## In2PAs (space group Cm)
HSE06@PBE results
computed E_g^dir: 0.762 eV

## AgCl (space group P63mc)
PBEsol results
computed E_g^dir: 1.043 eV
expt.: AgCl (phase not stated): smallest direct gap = 5.46 eV (4.2 K, exciton peak plus binding energy, optical absorption)